[HSE06] MgIn2Te4 in Ama2, orthorhombic: ρ = 5.020 g/cm3, nearest-neighbor distance averaged over all atoms = 2.784 Å, a-axis lattice constant = 8.969 Å, length of lattice vector b = 8.955 Å, unit-cell parameter c = 12.59 Å, average distance from In to its 4 nearest neighbors = 2.820 Å; vs measured: MgIn2Te4 (β-Cu2HgI4 type, I-42m): density = 5.39 g/cm³
[r2SCAN+D4] In2Ga2Al3Sb7 in P1, triclinic, Te on the Sb site (site 3 of 7), 1/14 substitution (remark: doubtful): substitution energy E_sub = 0.39 eV
[r²SCAN] CuO in P42/mmc: incompressibility = 166 GPa
[PBEsol] Ag2Al3 in R-3m, rhombohedral, neutral vacant Al site (next to 3 Ag and 9 Al), 35-atom supercell, Al-rich conditions: formation energy = 1.08 eV
[HISS] Hf2GeSb in P63/mmc, hexagonal, Bi on the Ge site, 1/8 substitution: average DOS within approximately ±0.4 eV of the Fermi level = 0.362 states/eV per atom
[r²SCAN] Sc4Cu2GaAl in R-3m, Pb substituting for Al, 1 in 4: a-axis lattice constant = 4.707 Å, unit-cell parameter c = 23.04 Å, mean dopant–neighbour distance over the 14 closest atoms = 3.152 Å, relative change in volume per atom = 1.317 %
[BEEF-vdW] K3NaP2O6F2 in P-3m1, trigonal, neutral F self-interstitial, calculated in a cell of 42 atoms (remark: doubtful): cell spin magnetic moment = 0.996 μB
[r²SCAN] LaAuAl6 in P4/mmm, tetragonal: theoretical band gap = 0.00 eV
[r²SCAN] Co4InO8 in F-43m, cubic, (001)-oriented surface, slab thickness = 4.1 Å: surface energy σ = 0.95 J/m^2
[LDA] CrB-type ScSi, Be on the Si site, 8.33% Be substitution: average DOS within approximately ±0.4 eV of the Fermi level = 0.564 states/eV per atom
[PBEsol] K2HSBr in P21/m, monoclinic, (010)-oriented surface, slab thickness = 7.2 Å: theoretical minimum direct band gap = 3.024 eV
[LDA] double perovskite Ba2YSbO6, Bi on the Sb site, 1/4 substitution (remark: doubtful: it includes the strain energy of another functional's geometry): substitution energy E_sub = 2.72 eV